DFT results

SrCaFeSnO6 in #216 was studied in LAK, where its density of states within about 0.2 eV of the Fermi level equals 0.135 states/eV per atom, its spin polarisation near the Fermi level equals 100 % and its largest spin moment on one atom equals 3.578 μB.

molybdenum iron boride in #127 (+1.6% biaxial strain parallel to (110)) was studied in PBEsol, where its density of states within about 0.2 eV of the Fermi level equals 0.548 states/eV per atom, its spin polarisation near the Fermi level equals -35.23 %, its largest spin moment on one atom equals 1.638 μB, its energy relative to the unstrained cell equals 9.602 meV/atom and its mean in-plane stress, positive in tension equals 9.210 GPa.

Within r2SCAN, RuCuAl4 in #123 (+2.25% biaxial strain parallel to (001)) is found to have a density of states within about 0.2 eV of the Fermi level of 0.423 states/eV per atom and a mean in-plane stress, positive in tension of 3.773 GPa.

Within r2SCAN+SOC, Nb3W2 in #139 is found to have a density of states within about 0.2 eV of the Fermi level of 0.810 states/eV per atom.

Pt2S2SeTe in #8 was studied in MS-PBEl, where its density of states within about 0.2 eV of the Fermi level equals 0.181 states/eV per atom.

W3Ta7 in #12 was studied in r2SCAN+rVV10, where its density of states within about 0.2 eV of the Fermi level equals 0.923 states/eV per atom.

PtCd8 in #139 was studied in optPBE-vdW, where its density of states within about 0.2 eV of the Fermi level equals 0.377 states/eV per atom.

Within OFR2, Hf5Al in #189 (in the unit cell of Ti5Al) is found to have a density of states within about 0.2 eV of the Fermi level of 0.558 states/eV per atom.

MgTiCdGa in #47 (-1.5% equibiaxial strain in (010), other strain components zero) was studied in LDA+SOC, where its density of states within about 0.2 eV of the Fermi level equals 0.477 states/eV per atom and its mean Fermi velocity equals 4.215 10⁵ m/s.

In2Al2NAs3 in #38 ([100], [001] shear strain component = +6.75%) was studied in PBEsol (remark: doubtful: the average over energy may be far from the value at the Fermi level itself, and can even change the other way), where its density of states within about 0.2 eV of the Fermi level equals 0.133 states/eV per atom.

Within GAM, TaNb3Pd2Si4 in #8 is found to have a density of states within about 0.2 eV of the Fermi level of 0.308 states/eV per atom.

Mg4PtRh in #65 was studied in LDA, where its density of states within about 0.2 eV of the Fermi level equals 0.334 states/eV per atom.

Within PBEsol, Au4Cu3Hg in #139 (in the unit cell of Au4Cu3Zn) is found to have a density of states within about 0.2 eV of the Fermi level of 0.287 states/eV per atom.

tin monosulfide in #63 (in the unit cell of ZnS) was studied in vdW-DF-C09, where its density of states within about 0.2 eV of the Fermi level equals 0.338 states/eV per atom and its mean Fermi velocity equals 5.893 10⁵ m/s.

Within LDA, Sc3Ga in #221 is found to have a density of states within about 0.2 eV of the Fermi level of 1.600 states/eV per atom and a mean Fermi velocity of 1.970 10⁵ m/s.

vanadium in #229 was studied in LDA, where its density of states within about 0.2 eV of the Fermi level equals 1.808 states/eV per atom and its mean Fermi velocity equals 3.954 10⁵ m/s.

Within HSE06, CaZnBiSb in #139 (+0.5% biaxial strain parallel to (100)) is found to have a density of states within about 0.2 eV of the Fermi level of 0.118 states/eV per atom, an energy relative to the unstrained cell of 0.294 meV/atom and a mean in-plane stress, positive in tension of 0.326 GPa.

SnBiS in #12 (at 3 gigapascals) was studied in r2SCAN+rVV10, where its density of states within about 0.2 eV of the Fermi level equals 0.208 states/eV per atom.

Within GFN1-xTB (tight binding), titanium monosulfide in #187 (at 4 gigapascals) is found to have a density of states within about 0.2 eV of the Fermi level of 1.777 states/eV per atom and a mean Fermi velocity of 0.652 10⁵ m/s.

LaGa2 in P6/mmm (-2% uniaxial strain along [1-100]) was studied in HSE06, where its density of states within about 0.2 eV of the Fermi level equals 0.401 states/eV per atom, its mean Fermi velocity equals 6.249 10⁵ m/s, its energy relative to the unstrained cell equals 4.825 meV/atom and its uniaxial stress, positive in tension equals -3.293 GPa.

Within PBEsol, BaMnAs in P4/nmm is found to have a density of states within about 0.2 eV of the Fermi level of 0.645 states/eV per atom, a spin polarisation near the Fermi level of -31.01 %, a largest spin moment on one atom of 1.918 μB, a magnetocrystalline anisotropy per volume (positive for an easy axis) of 0.943 MJ/m³ and an orbital moment of the most magnetic element of 0.026 μB.

LaAuCu2 in #63 was studied in r2SCAN, where its density of states within about 0.2 eV of the Fermi level equals 0.508 states/eV per atom and its energy relative to the Amm2 structure equals -0.080 meV/atom.

Within HSE06, Zr2B3 in #63 is found to have a density of states within about 0.2 eV of the Fermi level of 0.266 states/eV per atom, a shear modulus (Hill average) of 203.8 GPa, a Young's modulus (Hill average) of 466.4 GPa, a Poisson's ratio (Hill average) of 0.144, a longitudinal speed of sound in a polycrystal of 8.865 km/s and a transverse speed of sound in a polycrystal of 5.716 km/s.

Within AM05, Fe6TlSn in #123 is found to have a density of states within about 0.2 eV of the Fermi level of 0.923 states/eV per atom, a spin polarisation near the Fermi level of -47.91 % and a largest spin moment on one atom of 2.629 μB.